Simulation summary

- perovskite superlattice with SrTiO₃ and LaAlO₃ layered parallel to the (111) plane, repeating sequence of 1 then 1 cation planes, unstressed cell: PBEsol (remark: not checked against measurements) energy relative to 0.5 perovskite SrTiO3 + 0.5 perovskite LaAlO3 39.2 meV per formula unit
- vapor-phase conversion of PtCl₂(CO)₂ and SiH₂I₂ into PtClI(CO)₂ and SiH₂ClI by exchange of ligands: PW6B95-D3(BJ)//ωB97X-D3(BJ) (remark: not checked against measurements) activation enthalpy at 298 K (from separated reactants, singlet path) 65.8 kJ/mol